Sr₁₁Cd₆Sb₁₂ in C2/m by r2SCAN+SOC -> valence spin splitting 0.00 meV, valence spin splitting coefficient α 0.00 eV Å, conduction spin splitting 0.00 meV, conduction spin splitting coefficient α 0.00 eV Å
C₂H₄N₈O₆ in P1̄ by r2SCAN+rVV10 -> nearest neighbours (H–N) 1.03 Å, nearest neighbours (O–N) 1.20 Å, nearest neighbours (N–N) 1.32 Å, nearest neighbours (C–N) 1.33 Å, nearest neighbours (C–C) 1.47 Å
Au₂SbTe in R3m by r²SCAN -> electrons per atom (filled shells, Te 5s) 1.9, band centre from the Fermi level (filled shells, Te 5s) -11.56 eV, electrons per atom (filled shells, Te 5p) 4.3, band centre from the Fermi level (filled shells, Te 5p) -3.28 eV
Rb₂AuAsS₄ in P2₁/m by r2SCAN+rVV10 shifted to the HSE06 gap -> calculated onset above band gap 0.24 eV, onset of direct absorption at 10 per μm 3.72 eV, direct absorption at 589 nm 0.70 per μm, efficiency of an ideal solar cell 0.5 μm thick by direct absorption 18.3 %
Ca4As2Te in Fd-3m by r2SCAN+SOC -> valence split off energy 0.10 eV, valence spin splitting 0.00 meV, valence spin splitting coefficient α 0.00 eV Å, conduction spin splitting 0.00 meV, conduction spin splitting coefficient α 0.00 eV Å
ScMg3Rh4 in R-3m by r²SCAN -> reflectance (450 nm) 49 %, reflectance (550 nm) 53 %, reflectance (633 nm) 56 %, reflectance (650 nm) 57 %
Mn2CoPd in P4/mmm by r²SCAN -> magnetisation 2.01 T, spin polarisation at Fermi level 23 %
NdBrF₂ in R3̄m by r2SCAN+rVV10 (remark: 4f levels left out) -> energy above hull 0.0 meV/atom, density 5.73 g/cm³
ThNi₂H₂ in P6/mmm by r²SCAN -> electrons per atom (filled shells, Th 6d) 3.0, band centre from the Fermi level (filled shells, Th 6d) -3.29 eV, electrons per atom (filled shells, Th 5f) 0.7, band centre from the Fermi level (filled shells, Th 5f) -2.08 eV, electrons per atom (filled shells, Ni 3d) 8.8, band centre from the Fermi level (filled shells, Ni 3d) -1.93 eV
Pd4Pt3Cu2 in C2/m by r²SCAN -> elastic constant (C44) 88.4 GPa, elastic constant (C55) 97.2 GPa, elastic constant (C66) 83.2 GPa, elastic constant (C15) -8.2 GPa, elastic constant (C25) 6.3 GPa, elastic constant (C35) -6.2 GPa
Na3V(AsO4)(CO3) in P21/m by r2SCAN+U -> electrons per atom (filled shells, As 4p) 1.2, band centre from the valence band top (filled shells, As 4p) -7.42 eV, electrons per atom (filled shells, O 2p) 5.0, band centre from the valence band top (filled shells, O 2p) -5.46 eV
Ag₂Hf(PO₄)₂ in P3̄ by r²SCAN -> mean Bader charge (Ag) 0.76 e, mean Bader charge (Hf) 2.84 e, mean Bader charge (P) 3.89 e, mean Bader charge (O) -1.52 e